* orthorhombic intermetallic HfZr₄Al (space group Amm2): LAK (remark: doubtful: it includes the strain energy of another functional's geometry) mixing energy relative to Hf₅Al and Zr₅Al in the P6̄2m structure 1.477 meV per atom
* Hf2Zr3Al (space group Amm2): LAK (remark: doubtful: it includes the strain energy of another functional's geometry) mixing energy relative to Hf₅Al and Zr₅Al in the P6̄2m structure 3.400 meV per atom